Computed values

r2SCAN meta-GGA run on Zn2PdF8 (C2/m) finished: splitting of the top two valence bands = 0.19 eV